Computed values

compound & symmetry & method & net magnetization [μB per atom] \\
\hline
hexaindium heptasulfide (In$_6$S$_7$) & Pmmn, No. 59 & DFT-r2SCAN & 0.00 \\
CsRbHg$_2$Cd$_4$Te$_7$ & Cmm2, No. 35 & DFT-r2SCAN & 0.00 \\
KTaO3 & Fd-3m & DFT-r2SCAN & 0.00 \\
Ti$_2$VW & F$\bar{4}$3m, No. 216 & DFT-r2SCAN & 0.59 \\
Ta3C2H & R3m & DFT-r2SCAN & 0.00 \\
BeCdAs$_4$ & F222, No. 22 & r²SCAN+rVV10 & 0.00 \\
LiPaO$_3$ & R3c, No. 161 & DFT-r2SCAN & 0.00 \\
Y$_2$BC & C2/m, No. 12 & vdW-DF3-opt2 & 0.00 \\
Gd$_2$YH$_3$O$_3$ & Imm2, No. 44 & DFT-r2SCAN & 0.00 \\
tungsten(VI) oxide (WO$_3$) & Aem2, No. 39 & DFT-HSE06 & 0.00 \\
CsFe$_3$Te$_3$ & P$\bar{3}$, No. 147 & DFT-r2SCAN & 0.00 \\
half-Heusler titanium nickel tin & - & DFT-HSE06 & 0.00 \\